DFT results

crystal, case, method, remark, result
InGaZnO4 with an amorphous structure, "Zn atom (bonded to 4 O; 3.27 Å from the defect) at an O vacancy (charge +2; the missing O was bonded to 1 In and 3 Zn; nearest metals Zn at 2.2 Å, In at 2.2 Å, Zn at 2.4 Å, Zn at 2.5 Å and Zn at 3.3 Å)", DFT-r2SCAN, "not checked against measurements; a learned potential made the glass; without the cell's charged background, about 0.2 eV higher per unit of positive charge; with the core hole its sign may differ", initial-state Zn 1s binding-energy shift (relative to its element's mean in the defect-free film) -0.08 eV; initial-state Zn 1s binding-energy shift (relative to the same atom without the defect) 0.13 eV
"In-Ga-Zn oxide (amorphous, 1:1:4 metal atomic ratio)", "Zn atom (bonded to 4 O; 2.54 Å from the defect) at an O vacancy (charge +2; the missing O was bonded to 1 In and 3 Zn; nearest metals Zn at 1.9 Å, Zn at 2.1 Å, In at 2.2 Å, Zn at 2.5 Å and Zn at 3.6 Å)", DFT-r2SCAN, "not checked against measurements; a learned potential made the glass; without the cell's charged background, about 0.2 eV higher per unit of positive charge; with the core hole its sign may differ", initial-state Zn 1s binding-energy shift (relative to its element's mean in the defect-free film) 0.20 eV; initial-state Zn 1s binding-energy shift (relative to the same atom without the defect) 0.41 eV
"In-Ga-Zn oxide (amorphous, 3:1:2 metal atomic ratio)", "Zn atom (neighbours O at 1.91, 1.92, 1.96 and 2.02 Å; nearest metal In at 3.08 Å), quenched, defect-free, sample ID 5", DFT-r2SCAN, not checked against measurements; a learned potential made the glass, initial-state Zn 1s binding-energy shift (relative to its element's mean in the defect-free film) -0.20 eV
amorphous oxide of In and Zn in the atomic ratio 1:3, "Zn atom (bonded to 4 O; 3.44 Å from the defect) at an O vacancy holding one H (charge -1; as H on metal; the missing O was bonded to 2 In and 2 Zn; nearest metals Zn at 1.8 Å, In at 2.0 Å, In at 2.3 Å, Zn at 2.4 Å and Zn at 3.3 Å)", DFT-r2SCAN, "not checked against measurements; a learned potential made the glass; it may ionize in a larger cell; metals trap two of the electrons, and in HSE06 such forms are almost never as stable as charge +1; without the cell's charged background, about 0.2 eV higher per unit of positive charge; with the core hole its sign may differ", initial-state Zn 1s binding-energy shift (relative to its element's mean in the defect-free film) 0.25 eV; initial-state Zn 1s binding-energy shift (relative to the same atom without the defect) -0.44 eV